First-principles data

[PBEsol (partly with r2SCAN force constants) + T-matrix and Boltzmann transport] 3C-SiC, Cl_{C} center, charge state +3, free-carrier scattering neglected, defect concentration 1 × 10²⁰ cm⁻³, T = 300 K, RTA (remark: the same calculation in r2SCAN missed its lab check on dopants that give free carriers; the defect's scattering is probably a little low; may not be converged in the phonon mesh; from a small supercell, whose images affect the defect strongly): cut-off frequency below which phonon modes account for 50% of the lattice heat conduction = 2.9 THz, MFP at the 50% point of the phonon thermal conductivity accumulation function = 1100 nm